First-principles data

With MACE-MPA-0 (machine-learned potential), we obtain for BaCaGe4Ni2Ru2 (space group C222) a volume of 19.2 Å³ per atom.

Calculations on AlMnNiRu (space group F-43m) (+2.25% [001] uniaxial strain) with r2SCAN+rVV10 yield a density of states within about 0.2 eV of the Fermi level of 0.406 states/eV per atom, a mean Fermi velocity of 1.915 10⁵ m/s, a spin polarisation near the Fermi level of 77.47 %, a largest spin moment on one atom of 3.478 μB, an energy relative to the unstrained cell of 3.746 meV/atom and a uniaxial stress, positive in tension of 4.096 GPa.

Calculations on Fr2TlInBr6 (space group Fm-3m) with DFT (PBEsol) yield a bulk modulus of 19 GPa.

Calculations on Mo2PtReS8 (space group P-6m2) with BEEF-vdW yield a formation energy of -0.45 eV per atom.

Calculations on V3CoIr2 (space group C2/m) with r2SCAN meta-GGA yield a mean distance from Ir to its 12 nearest neighbours of 2.648 Å and a mean distance from Co to its 12 nearest neighbours of 2.620 Å.

Calculations on AlCoSi (space group P21/m) (under an applied pressure of 3 GPa) with r2SCAN meta-GGA yield a volume of 13.1 Å³ per atom.

Calculations on Al2Ni3Y (space group Cmmm) with r2SCAN meta-GGA yield an electron-phonon coupling constant λ of 0.407 and an electrons' mean free path at 300 K of 6.535 nm.

Calculations on CaGePRh2 (space group I4mm) (at the lattice parameters of BaRh2GeP) with HSE06 hybrid DFT yield a computed band gap of 0.00 eV.

With rev-vdW-DF2, we obtain for InLaY2 (space group P4/mmm) a formation energy of -0.28 eV per atom.

With r2SCAN meta-GGA, we obtain for InTaO4 (space group C2/m) a density of 6.993 g/cm³, a mean distance to the nearest neighbour of 1.945 Å, a lattice constant a of 13.25 Å, a lattice constant b of 3.889 Å, a lattice constant c of 6.949 Å and a β of the conventional cell of 107.4 °.

With GFN1-xTB (tight binding), we obtain for Be3MgTe4 (space group P-43m) (remark: without LO-TO splitting) a highest zone-center phonon of 642 cm⁻¹.

Calculations on iron chromium sulfide (space group C2/m) (-2.4% (001) biaxial strain) with OFR2 yield a computed band gap of 0.00 eV.

Calculations on BaH3Sn3Sr2Tl3 (space group R3) with revM11 (remark: doubtful) yield a computed smallest direct gap of 3.465 eV.

With r2SCAN meta-GGA, we obtain for Ag2Cl6S (space group C2/m) a volume of 23.1 Å³ per atom.

With r2SCAN meta-GGA, we obtain for AlAsIn2P2 (space group P3m1) a formation energy of -0.47 eV per atom.

Calculations on Sr2LuSbO6 (space group C2/m) with r2SCAN meta-GGA yield a mean distance from the Sb site to its 6 nearest neighbours of 1.986 Å.

Calculations on hexagonal ditantalum nitride (space group P-31m) with r2SCAN meta-GGA yield a volume of 13.3 Å³ per atom.

With r2SCAN+D3(BJ), we obtain for CN2OS2 (space group P212121) (under an applied pressure of 4 GPa) (remark: without LO-TO splitting) a highest zone-center phonon of 2228 cm⁻¹.

Experimentally, unstrained AlBiO3 (rhombohedral, R3c) has a static permittivity of 94.2 (ceramic, 298 K). Calculations on rhombohedral AlBiO3 (+1.6% (11-20) biaxial strain) with r2SCAN meta-GGA yield a static dielectric constant of 39.7.

With MS2, we obtain for IrRe3 (space group Pm-3m) a volume of 14.3 Å³ per atom.

With r2SCAN meta-GGA, we obtain for MoV2W (space group Fm-3m) (under an applied pressure of 6 GPa) a volume of 14.0 Å³ per atom.

Calculations on S3Se3Sn4 (space group P2/m) with r2SCAN+D3(BJ) yield a volume of 24.5 Å³ per atom.

Calculations on BeS4Zn3 (space group P3m1) with GLLB-SC yield a hole mass (harmonic mean over directions) of 0.549 m_e.

With DFT-LDA, we obtain for CaGaPdSr (space group Amm2) a volume of 25.3 Å³ per atom.

Calculations on Cr2MnTa (space group F-43m) (-1.2% (111) biaxial strain) with r2SCAN meta-GGA (remark: without LO-TO splitting) yield a highest zone-center phonon of 299 cm⁻¹.

Calculations on K2SbScTe4 (space group P2/m) with r2SCAN+rVV10 yield an electron effective mass of 0.23 electron masses.

Calculations on CsRbLi2S2 (space group P4mm) with DFT (PBEsol) yield an elastic constant C13 of 15.63 GPa, an elastic constant C33 of 28.99 GPa, an elastic constant C44 of 12.42 GPa, a Poisson's ratio (Hill average) of 0.235, a longitudinal speed of sound in a polycrystal of 3.556 km/s and a transverse speed of sound in a polycrystal of 2.092 km/s.

With PET-OMAD-S (machine-learned potential), we obtain for HgGePAs (space group I212121) a bulk modulus of 66 GPa.

With DFT (PBEsol), we obtain for Mg3O8SnZn3 (space group C2/m) a bulk modulus of 141 GPa.

Calculations on MgTlO6Br (space group P312) (on the lattice of MgTlO6I) with DFT (PBEsol) (remark: without LO-TO splitting) yield a highest zone-center phonon of 569 cm⁻¹.

Calculations on La2BiO2 (space group I4/mmm) (+1.6% biaxial strain in the (001) plane) with revTPSS yield a density of states within about 0.2 eV of the Fermi level of 0.164 states/eV per atom.

Calculations on lanthanum tantalate (space group I41/a) with DFT-LDA yield a formation energy of -3.56 eV per atom.